First-principles data

Calculations on bare Ni(110) following hydrogen adsorption, 23.6 × 10¹⁴ cm⁻² H added (simulation cell with a 0.68 nm² cross-section parallel to the surface) with r²SCAN+rVV10 (remark: from a provisional projection; its electronic state is in doubt) yield an average ICOHP of the H-Ni bonds for added H coordinated to 2 Ni of -1.94 eV and an ICOBI_avg (H–Ni) for added H with 2 H–Ni bonds of 0.30.